Calculated properties

β-Si3N4(0001) with 6.0 NH2 and 6.0 NH per nm², band of the Si-N stretch of NH2 bonded to Si (mixed with the motion of the slab's own bonds; 9 modes per cell), 1.5 nm² cell by DFT-PBEsol -> mean bond distance of the stretching bonds 1.732 angstrom
Ga vacancy in the interface region of an Al2O3 overlayer on Ga-terminated GaAs(001), d = 6.1 Å from interface 1 on the GaAs side, upper GaAs (001) face with cation termination contacting Al2O3, 4×As coordination by DFT-HSE06 (remark: one site in one model; the defect moves or rebonds away from this site; this method missed its lab check) -> Fermi contact coupling of 69Ga at the atom carrying the most spin, charge state 0 1937.5 MHz
amorphous In-Zn-O with In:Zn = 2:1, O atom (bonded to 3 In; 3.09 Å from the defect) at interstitial H (charge -1; as H on metal; nearest metals In at 1.8 Å, In at 1.9 Å, Zn at 2.6 Å, In at 3.2 Å and Zn at 3.5 Å) by DFT-r2SCAN (remark: not checked against measurements; a learned potential made the glass; usually not the lowest form at this charge; without the cell's charged background, about 0.2 eV higher per unit of positive charge; with the core hole its sign may differ) -> initial-state contribution to the O 1s binding energy shift from the average over O atoms in the defect-free film -0.63 eV, initial-state O 1s core-level binding energy shift relative to the same atom in the defect-free structure -0.07 eV
diamond cubic elemental silicon [Fd-3m, no. 227], (Au_Si + Ga_Si) complex, total magnetic moment 2 μB for q = 0 and 1 μB for q = -1 by DFT-HSE06 (remark: the spin is unsure; such energies were too low in their lab check) -> vertical optical emission energy, conduction band to defect, charge 0 before capture 0.33 eV, vertical absorption energy for exciting an electron from the defect at charge -1 to the conduction band 0.63 eV, photon energy of vertical emission on hole capture at charge -1, if radiative 0.51 eV, vertical absorption energy for exciting a valence band electron to the defect at charge 0 0.81 eV
5-layer stack of InSe in AbbA CaaC AbbA BccB CaaC stacking, stacking notation starts at the bottom, capitals mark anions by HSE06-D3(BJ) on r2SCAN+rVV10 geometries (remark: not checked against measurements) -> ΔV (top vacuum − bottom vacuum) 1.6 mV, out-of-plane 2D polarization (positive upward) 0.014 pC/m
breaking of the silicon–silicon bond in SiF3-SiF3 (a molecular model of silicon) by the OH⁻ ion in water, microsolvated by 3 extra waters, 1 mol/L etchant, associative route by r2SCAN-D4/SMD//B3LYP-D4 (remark: this method missed its lab check; the vibrations don't confirm a saddle) -> Gibbs energy ΔG of transition state 3 (silicon–oxygen bond formation) at 25 °C with respect to the reactants at infinite separation -63.6 kJ/mol
short-circuited IrO2(100)/Pca2_1-Hf0.5Zr0.5O2(001)/IrO2(100) heterostructure with each electrode terminated by its O plane, 8 cation planes thick, ordered alloy, rutile IrO2 strained to fit the film, abrupt single-domain model, polarization counted from cubic fluorite, with 1/2 O added and 1/2 H added for each outermost cation at its top interface, polarized toward the top interface by spin-polarized r2SCAN+rVV10 on geometries relaxed without spin (remark: the same calculation in HSE06 missed its lab check; sensitive to spin) -> electron barrier Φ_e at the interface with negative bound polarization charge 3.57 eV, electron SBH at the interface on the head side of the polarization vector 3.76 eV, φ_Bp at the interface where P points from the electrode into the film 1.06 eV, p-type Schottky barrier with polarisation pointing towards the interface 0.87 eV
bulk Cr2O3 [R-3c], etch reaction 1/2 Cr2O3(s) + 3 HCOOH(g) → Cr(HCOO)3(g) + 1.5 H2O(g) by rev-vdW-DF2//r2SCAN+rVV10 (remark: only r2SCAN+rVV10 has a lab check's verdict; the last uptake includes an O atom's return to its site) -> overall ΔE per removed atom 0.79 eV
4H-SiC(0001) with 1 ML of OH atop the surface Si atoms, band of the bend of OH bonded to Si (mixed with the symmetric N-C stretch of CH3 bonded to N; the 3rd highest in wavenumber of 4 such; one mode per cell) at the reacting site after the step O-H* + Hf(NMe2)4 → O-Hf(NMe2)3* + HNMe2, in-plane cell area of 1.0 nm² by r2SCAN+rVV10 (remark: an idealized termination; the product may have lower forms) -> relative weight of the specified vibration in the band 49 %
amorphous SiO2 with 4.1 × 10¹⁴ OH groups/cm², reaction O-H* + O-Ga(NMe2)2* → (O)2Ga(NMe2)* + HNMe2 (later ligand exchange; following O-H* + Ga(NMe2)3 → O-Ga(NMe2)2* + HNMe2; the grafted Ga is bonded to one O and one OH of the surface), in-plane supercell area of 1.45 nm² by r2SCAN+rVV10 (remark: not checked against measurements; one patch of a glass that a learned potential made; the starting surface has a lower form) -> reaction energy ΔE with the products at infinite separation 2.29 eV, reaction energy at the most stable site found, to the separated products 0.56 eV, ΔE_rxn to the adsorbed products, prior to product desorption -0.15 eV, ΔE_des (gaseous product) 2.44 eV
single Co adatom on the Cu(111) surface whose outermost layer is one-quarter Au by r2SCAN+rVV10 (remark: the added element's arrangement is assumed) -> d_min(adatom–Cu) at the lowest-energy adsorption site 2.35 angstrom, perpendicular height over the clean surface's highest atom, in the most favorable site 1.58 angstrom, atoms-in-molecules (AIM) charge at the lowest-energy site 0.30 e, magnitude of the Hirshfeld atomic spin population N↑ − N↓ of the adatom at the minimum-energy site 2.09 Bohr magnetons
intermediate of the gas-phase ligand exchange Ir(Me-amd)(CO)2 + AlCl3 → IrCl(CO)2 + Al(Me-amd)Cl2, singlet, with both the old and the new bonds; Me-amd: N,N'-dimethylacetamidinate by ωB97M-V//ωB97X-D3(BJ) (remark: not checked against measurements) -> 298 K enthalpy referenced to the isolated reactants -166.8 kJ/mol
amorphous In-Ga-Zn-O (In:Ga:Zn = 1:4:1), O atom (bonded to 3 Ga; 3.54 Å from the defect) at an O vacancy (charge 0; the missing O was bonded to 2 Ga and 1 Zn; nearest metals Zn at 1.3 Å, Ga at 1.5 Å, Ga at 2.9 Å, Ga at 3.2 Å and Ga at 3.3 Å) by HSE06 on r2SCAN geometries (remark: such values missed their lab check; a learned potential made the glass) -> ¹⁷O quadrupolar coupling constant C_Q 5.54 MHz
NbSi2 (niobium disilicide) [P6_222, no. 180], Zr_Si by DFT-r2SCAN -> Zr Bader charge 1.24 e, Zr site moment, m(Zr) 0 Bohr magnetons, relaxation volume ΔV_rel 12.1 Å3, closest Zr-Si contact 2.70 angstrom, closest Zr-Nb contact 2.75 angstrom
atomic N on the stepped Rh(211) surface, N coverage 5.6 atoms/nm² (4 per cell), most weakly bound adatom at its most stable site, the rest staying adsorbed by rev-vdW-DF2 (remark: metastable, as a structure with two adatoms bonded lies lower) -> wavenumber ν̃ of the lowest of three localised nitrogen vibrations in a static lattice 313 1/cm, middle of the three vibrational frequencies of N (host atoms fixed) 353 1/cm, frozen-host frequency of the hardest of the three vibrational modes of the nitrogen atom 399 1/cm
adsorbate-free Pt(111) surface, ordered monolayer of the phosphonic acid C4H11O3P (R-PO(OH)2 → RPO3H* + ½ H2, R = butyl), packing density 4.28 molecules/nm², 2 per supercell by rev-vdW-DF2 (remark: this kind of calculation missed its lab check) -> monolayer height, measured from the uncoated surface's highest atom to the molecules' highest atom with H omitted 7.1 angstrom
alpha-aluminum(III) oxide, Cu_Al, total magnetic moment 2 μB for q = 0 and 1 μB for q = -1 by HISS (remark: such values missed their lab check) -> vertical optical emission energy, conduction band to defect, charge 0 before capture 5.38 eV, vertical absorption energy for exciting an electron from the defect at charge -1 to the conduction band 7.86 eV, photon energy of vertical emission on hole capture at charge -1, if radiative 1.58 eV, vertical absorption energy for exciting a valence band electron to the defect at charge 0 4.07 eV
gaseous NbCl4(NCMe), name: (acetonitrile)tetrachloroniobium by ωB97M-V//ωB97X-D3(BJ) (remark: not checked against measurements) -> first adiabatic ionization energy 7.23 eV
ZB indium monophosphide, (B_In + H_i) complex, charge +1, C3v symmetry, local vibrational mode: the 6th highest of 10, mostly of atoms other than the defect's H and B, in a phonon gap by DFT-r2SCAN (remark: its lab check passed, but had no case like this) -> ν_harm 267 1/cm
(CH3)2NNH2(ads) on Ir(111) with an initial acetylacetonate coverage of 3.1 per nm², 1.61 nm² cell, acac: acetylacetonate by optB88-vdW//rev-vdW-DF2 (remark: the same calculation in rev-vdW-DF2 missed its lab check on clean surfaces; the layer has a lower arrangement that the search missed; the search may have missed a lower arrangement of the layer; the clean surface's cell may differ in width; it binds differently on the clean surface) -> shift in adsorption energy vs. the clean surface (positive if weaker) 1.27 eV
amorphous In-Ga-O with In:Ga = 2:1, In atom (bonded to 6 O; to 5 O without the defect; 2.55 Å from the defect) at interstitial H (charge -1; as a hydroxyl; nearest metals In at 2.4 Å, In at 2.5 Å, In at 2.5 Å, In at 2.6 Å and Ga at 3.0 Å) by DFT-r2SCAN (remark: not checked against measurements; a learned potential made the glass; metals trap two of the electrons, and in HSE06 such forms are almost never as stable as charge +1; includes a lasting rearrangement of the glass; without the cell's charged background, about 0.2 eV higher per unit of positive charge; with the core hole its sign may differ) -> initial-state contribution to the In 1s binding energy shift from the average over In atoms in the defect-free film 0.02 eV, initial-state In 1s core-level binding energy shift relative to the same atom in the defect-free structure -0.19 eV
reaction 5 TiCpCl3(g) + 7 SiH3CH3(g) → Ti5Si3(s) + 5 CpH(g) + 7/2 C2H4(g) + 4 SiH3Cl(g) + 11 HCl(g) by ωB97M-V with measured sublimation enthalpies and rev-vdW-DF2's formation energy of the solid (remark: this method missed its lab check) -> enthalpy change of the reaction at 298 K 16.30 eV
cubic yttrium sesquioxide, Ni_Y, charge 0, spin 1/2, on the Y site with 6 O at a mean 2.28 Å, about Ci symmetry by PBEsol on HSE06 geometries -> total net spin on nickel atoms 0.78 electrons, total net spin on oxygen atoms 0.20 electrons, total net spin on yttrium atoms 0.01 electrons
O-site N near the a-Al2O3/a-InGaZnO4 interface, 0.4 Å from interface 2 in a-Al2O3, coordinated by 2 Al and 2 In by HISS (remark: one site in one model; a metastable level in HSE06; includes a wider rearrangement of the stack; the same calculation in HSE06 missed its lab check) -> defect level (+2/+1) above E_V of a-InGaZnO4 2.91 eV, defect level (+1/0) above E_V of a-InGaZnO4 2.54 eV